Simulation summary

| compound | space group | case | method | remark | result |
|---|---|---|---|---|---|
| CuCaF6 | R-3, No. 148 | (0001) in-plane biaxial strain of +1.6% | SevenNet-l3i5 (machine-learned potential) | - | strain-induced change in total energy 0.400 meV per atom; mean in-plane stress σ∥ (positive = tensile) 0.287 GPa |
| Rh4As4Te3S | Cm | - | TASK | - | electronic density of states near the Fermi level (within about 0.4 eV) 0.101 states/eV per atom |
| BaNd3N | Pm-3m, No. 221 | - | PET-OMat-S (machine-learned potential) | without LO-TO splitting | top zone-centre optical mode 192 cm-1 |
| Rb2AcBiS4 | P2/m | at 2 GPa | PBEsol | without LO-TO splitting | top zone-centre optical mode 262 cm-1 |
| Co4Si3Ge5 | P-43m | - | SG4 | - | V/N 14 Å3/atom |
| Al3GaAs2Sb2 | P-4m2, No. 115 | - | SCAN | - | CBM effective mass 0.09 m₀ |
| ZrHfS2Te2 | P-3m1, No. 164 | - | r2SCAN+rVV10 | without LO-TO splitting | top zone-centre optical mode 315 cm-1 |
| TaNi6In | P-6m2 | - | PBEsol | - | bulk modulus B 214 GPa |